bare Ni(111), recoil ejection of Ni from the surface, kick along the outward normal to the Ni atom, which has 9 Ni-Ni bonds to the surface and is outermost, 0.62 nm² cell at 0 K / r²SCAN / average Ni–Ni bond distance to the substrate before the kick 2.45 Å / net Bader charge of the kicked nickel atom prior to recoil -0.03 e / average Bader charge on the bonded Ni neighbours prior to recoil -0.01 e